First-principles data

La6Sn3O2 in I4/mmm by SevenNet-0 (machine-learned potential) -> bulk elastic modulus 56 GPa
Mg6Pd2Zn in P-3m1 by PET-OMAD-S (machine-learned potential) -> formation energy -0.34 eV/atom
Al7Au in Fm-3m, neutral C_i defect, supercell of 64 atoms by r2SCAN-L -> mean density of states in a window of roughly ±0.4 eV centred on EF 0.355 states/eV per atom
NbV4W5 in P4/mmm by PBEsol -> V/N 14.6 Å³ per atom
CNb2 in P-3m1, As_Nb defect, substituted fraction x = 1/18 by r2SCAN -> mean density of states in a window of roughly ±0.4 eV centred on EF 0.365 states/eV per atom
Hf3ZrN2 in P-3m1, O substituting for N (next to 6 Hf), 1 in 12 by HSE06 -> substitutional energy -1.37 eV
Ba2O6ScTi in Fm-3m by OFR2 -> net magnetization 0.00 Bohr magnetons per atom
Co2Fe3Ni4Pt3 in Pm, neutral v_Ni defect (next to 3 Co, 4 Fe, 3 Ni and 2 Pt), 24-atom supercell, referenced to the pure elements by r2SCAN (remark: doubtful: it includes the strain energy of another functional's geometry) -> defect formation energy 1.86 eV
Ag2Al2Y in Cmme, Cd_Al defect (5-fold site), substituted fraction x = 1/12 by r2SCAN -> mean density of states in a window of roughly ±0.4 eV centred on EF 0.473 states/eV per atom
Al5Co3Ru2 in P4/mmm by r2SCAN+rVV10 -> mean density of states in a window of roughly ±0.2 eV centred on EF 0.385 states/eV per atom
CaGa2Rh3 in P6/mmm, Zn_Ga defect, substituted fraction x = 1/12 by PBEsol -> substitutional energy 0.95 eV
CuRu2Sc3 in P4/mmm by SevenNet-0 (machine-learned potential) -> V/N 16.9 Å³ per atom
inverse Heusler CoGaMn2, (110) facet, film 4.0 angstroms in thickness by r2SCAN -> electron work function 4.09 eV
Zr8In2C3N3 in P-3m1, neutral N vacancy (site 2 of 2), 48-atom cell, from the pure elements by PBEsol -> defect formation energy 4.29 eV
AlAs3Ga2 in R3, neutral v_Al defect (site 1 of 2), supercell of 48 atoms by r2SCAN -> average outward displacement of the defect's nearest neighbors -0.200 angstrom, maximum host-atom displacement 0.242 angstrom
AuPdSb2 in P-3m1, (10-10) facet, film 11.1 angstroms in thickness by r2SCAN -> mean NN distance 2.727 angstrom, z_max − z_min of the slab's atomic positions 9.530 angstrom, closest atom–atom distance 2.697 angstrom
Al2SiTe in I-42d, (110) facet, film 6.3 angstroms in thickness by r2SCAN+SOC -> valence band maximum below the vacuum level 5.17 eV
C3Hf4O in Cmmm, Si_C defect (site 1 of 2), substituted fraction x = 1/12 by PET-OMat-S (machine-learned potential) -> substitutional energy 3.98 eV
Al2NP in Pmc21, C_N defect, substituted fraction x = 1/16 by MS0 (remark: doubtful: it includes the strain energy of another functional's geometry) -> substitutional energy 3.21 eV
CaTl3 in Pm-3m, neutral Tl_Ca defect, Ca-rich limit, 32-atom supercell by HSE06 (remark: doubtful: it includes the strain energy of another functional's geometry) -> defect formation energy 1.69 eV
AuMoV2 in P4/nmm, (101) facet, film 9.0 angstroms in thickness by HSE03 -> calculated E_gap 0.00 eV
Ag2Zn2Sn in P4/mbm by PBEsol -> formation energy 0.02 eV/atom
CuPd12PtTa2 in I4/mmm by PBEsol -> formation energy -0.34 eV/atom
HOSY in P21/m, (010) facet, film 5.8 angstroms in thickness by HISS -> calculated E_gap 4.06 eV
ordered Ge3.5Si1.5C2 in Cm, neutral Ge_i defect, supercell of 42 atoms by r2SCAN+D3(BJ) -> mean density of states in a window of roughly ±0.4 eV centred on EF 0.152 states/eV per atom
Cd3Pb4Se8Sn in Pm, neutral v_Cd defect (site 3 of 3), 32-atom supercell, referenced to the pure elements by MACE-MPA-0 (machine-learned potential) -> defect formation energy 1.00 eV
AlGa2Ru3 in Cmmm, (010) facet, film 6.3 angstroms in thickness by r2SCAN -> surface energy per unit area 1.86 J m⁻²
YPdTl in P31m, neutral Pd vacancy (next to 3 Tl and 6 Y), 27-atom cell by r2SCAN -> mean density of states in a window of roughly ±0.4 eV centred on EF 0.595 states/eV per atom
Cd5S4Se2Zn in Pmm2, Hg_Cd defect (next to 2 S and 2 Se), substituted fraction x = 1/20 by r2SCAN -> substitutional energy 1.12 eV
Co4NbRu in F-43m, Ir_Co defect, substituted fraction x = 1/16 by r2SCAN+rVV10 -> mean density of states in a window of roughly ±0.4 eV centred on EF 0.918 states/eV per atom, spin polarisation in the vicinity of the Fermi level -49.58 %, total spin magnetic moment of the cell 29.56 μ_B, largest on-site spin moment 1.934 μ_B
SeTi2 in C2/m by MGGAC -> mean density of states in a window of roughly ±0.4 eV centred on EF 0.807 states/eV per atom
CoHfNbSi2 in C2/m by r2SCAN -> mean density of states in a window of roughly ±0.2 eV centred on EF 0.533 states/eV per atom